With DFT (r2SCAN), we obtain for SrBeNpN$_3$ in P2$_1$/m an electron effective mass at 9° from [101] of 1.2 m_e, an electron effective mass m$_e$* along the b direction of 1.9 m_e and an electron effective mass at 11° from [10−1] of 4.2 m_e.